First-principles data

r²SCAN+rVV10 run on Hf0.77Ge0.09Ta0.09Si0.05Ox glass (remark: a learned potential made the glass) finished: mass density (ρ) = 8.581 g/cm3, elastic modulus (E) = 126.656 GPa, mean coordination of the cations = 6.108, average bond distance = 2.062 angstrom, formation energy relative to the pure elements = -3.442 eV per atom
r²SCAN+rVV10 run on tellurium-oxygen glass (33.3 at.% Te and 66.7 at.% O) (remark: a learned potential made the glass) finished: mass density (ρ) = 5.61 g/cm3
r²SCAN+rVV10 run on germanium-selenium glass (10 at.% Ge and 90 at.% Se) (remark: a learned potential made the glass) finished: mass density (ρ) = 4.217 g/cm3, elastic modulus (E) = 12.202 GPa, average number of nearest neighbors per atom = 2.200, average bond distance = 2.368 angstrom, formation energy relative to the pure elements = 0.000 eV per atom
r²SCAN+rVV10 run on amorphous Hf71Al29 oxynitride with 10% N (remark: a learned potential made the glass) finished: mass density (ρ) = 8.33 g/cm3
r²SCAN+rVV10 run on hafnium silicon oxynitride glass (Hf0.85Si0.15O1.405N0.396) (remark: a learned potential made the glass) finished: mass density (ρ) = 8.68 g/cm3
r2SCAN run on non-crystalline Fe0.51Co0.34Ta0.15 (remark: a learned potential made the glass; some cells are partly ordered) finished: mass density (ρ) = 10.1 g/cm3
r2SCAN run on non-crystalline Co0.42Fe0.27Ta0.18Ni0.13 (remark: a learned potential made the glass) finished: mass density (ρ) = 10.7 g/cm3
a learned potential run on silicon aluminum yttrium oxynitride glass (Si0.62Al0.26Y0.12O1.678N0.088) finished: mass density (ρ) = 2.763 g/cm3, number density n = 72.856 atoms/nm³, average cation CN = 4.348
r²SCAN+rVV10 run on silicon zirconium oxide glass (Zr/(Si+Zr) = 0.21) (remark: a learned potential made the glass) finished: mass density (ρ) = 2.739 g/cm3, elastic modulus (E) = 69.087 GPa, mean coordination of the cations = 4.286, average bond distance = 1.730 angstrom, formation energy relative to the pure elements = -3.093 eV per atom
r²SCAN+rVV10 run on amorphous Sn71Ga29 oxide (remark: a learned potential made the glass) finished: mass density (ρ) = 6.23 g/cm3
r²SCAN+rVV10 run on Zr0.84Al0.16Ox glass (remark: a learned potential made the glass) finished: mass density (ρ) = 5.159 g/cm3, elastic modulus (E) = 139.670 GPa, mean coordination of the cations = 6.217, average bond distance = 2.097 angstrom, formation energy relative to the pure elements = -3.585 eV per atom
r²SCAN+rVV10 run on Si0.65Ca0.25B0.1Ox glass (remark: a learned potential made the glass) finished: mass density (ρ) = 2.545 g/cm3, elastic modulus (E) = 66.608 GPa, mean coordination of the cations = 4.417, average bond distance = 1.872 angstrom, formation energy relative to the pure elements = -3.030 eV per atom
r²SCAN+rVV10 run on Si0.52La0.25Zr0.23Ox glass (remark: a learned potential made the glass) finished: mass density (ρ) = 4.17 g/cm3
r²SCAN+rVV10 run on Zn0.56Si0.3Sn0.14Ox glass (remark: a learned potential made the glass) finished: mass density (ρ) = 4.62 g/cm3
r²SCAN+rVV10 run on indium tin oxide glass (Sn/(In+Sn) = 0.44) (remark: a learned potential made the glass) finished: mass density (ρ) = 6.706 g/cm3, elastic modulus (E) = 120.242 GPa, mean coordination of the cations = 5.780, average bond distance = 2.118 angstrom, formation energy relative to the pure elements = -1.779 eV per atom
r²SCAN+rVV10 run on Te0.5Ge0.38In0.12 glass (remark: a learned potential made the glass) finished: mass density (ρ) = 5.64 g/cm3